At the r2SCAN with semicore states level, an O atom (bonded to 2 In, 1 Ga and 1 Zn at 1.85 to 2.26 Å) in InGaZnO₄ (amorphous, quench rate = 3 K/ps) (quenched structure 1, no defects) (remark: such values missed their lab check; a learned potential made the glass) shows a C_Q(¹⁷O) of -3.87 MHz.